crystal, case, theory, remark, result
"(Al, Ta)-codoped t-ZrO2 (P42/nmc) with dopants on 6.25% and 6.25% of cation sites, respectively", "in-plane lattice fixed to the polar phase's (001) plane at -2% biaxial strain, most stable orientation of this phase, one Zr28Al2Ta2O64 special quasirandom structure", r2SCAN+rVV10, "the tetragonal cell is distorted, and is tetragonal only on average", "effective CN of Al 4.0; d_mean(Al), bond length 1.804 angstrom; effective CN of Zr 6.6; d_mean(Zr), bond length 2.131 angstrom; effective CN of Ta 6.1; d_mean(Ta), bond length 2.007 angstrom"
"SiMe3Cl adsorbed on Si(100)-(2×1), with one Cl on each dimer atom", molecularly adsorbed at 0.85 per nm², r2SCAN+rVV10, -, "slab deformation energy 0.00 eV; distortion energy of the adsorbate, E_dist,ads 0.00 eV; interaction energy of the strained adsorbate and surface in the distortion/interaction analysis -0.30 eV; nonlocal dispersion contribution to the adsorption energy -0.22 eV"
a-In–Ga–Zn–O with cation ratio In:Ga:Zn = 4:2:3, "O atom (bonded to 4 In at 2.15 to 2.30 Å), defect-free, melt-quenched sample 6", HSE06 on r2SCAN geometries, such values missed their lab check; a learned potential made the glass, electric quadrupole coupling constant C_Q of the O-17 nucleus 2.48 MHz
polar orthorhombic ZrO2 (space group 29) with a cation-site Ti fraction of 6.25%, "film orientation (111), biaxial strain 0%, one Zr30Ti2O64 SQS, switching path: uniform, via Pbcm, oxygen through the cation planes", LDA, not checked against measurements, "transition-state energy for polarization switching, relative to the initial polar state 122.0 meV per formula unit; reaction energy of polarization switching, E_final − E_initial, without dopant rearrangement 0.2 meV per formula unit; switched charge density along c divided by two (P_s) 66.6 μC cm⁻²"
"bilayer HfS2 (antiparallel, AbC AcB stacking)", "with +2% biaxial strain applied, stacking notation starts at the bottom, capitals mark anions", rev-vdW-DF2, not checked against measurements, potential step ΔV (upper minus lower vacuum) 26.1 mV; ω_shear (rigid layers) 13.4 cm⁻¹; wavenumber of the rigid-layer breathing mode 31.0 cm⁻¹; mean on-site electrostatic potential of the top layer with respect to that of the bottom layer 19.5 mV
wurtzite ZnO with Li on 16.7% of the cation sites and B on 16.7% of the cation sites, "stress-free, one quasi-random Zn32Li8B8O48 cell", r2SCAN+rVV10, not checked against measurements, "static dielectric constant perpendicular to c at fixed strain 9.16; ε_zz (static, z ∥ c) at constant strain 9.79"
amorphous In-Zn-O with In:Zn = 1:1, "O atom (bonded to 2 In and 2 Zn; 3.03 Å from the defect) at an O vacancy (charge +2; the missing O was bonded to 2 In and 1 Zn; nearest metals In at 2.1 Å, Zn at 2.2 Å, In at 2.3 Å, Zn at 2.9 Å and In at 2.9 Å)", HSE06 on r2SCAN geometries, such values missed their lab check; a learned potential made the glass, electric quadrupole coupling constant C_Q of the O-17 nucleus -3.25 MHz
Si–Ge bond cleavage in SiH2(GeH3)-GeH3 (a cluster model of SiGe) by HF in aqueous solution, "3 additional explicit water molecules, 1 M etchant, associative mechanism", DLPNO-CCSD(T)/CBS//B3LYP-D4 plus ωB97M-V/SMD solvation, this method missed its lab check, "ΔG(separated reactants → reactant complex) at 25 °C 31.2 kJ mol⁻¹; Gibbs free energy of the first intermediate (adduct) relative to the separated reactants at 25 °C 90.6 kJ mol⁻¹; G_rel(TS2) at 25 °C (Si–Ge bond rupture, isolated reactants = 0) 104.1 kJ mol⁻¹; relative Gibbs energy ΔG of INT2 (bond cleaved, incoming group bound to the central atom, 25 °C, separated reactants as zero) 98.1 kJ mol⁻¹; product-complex free energy at 25 °C, referenced to the free reactants -29.7 kJ mol⁻¹"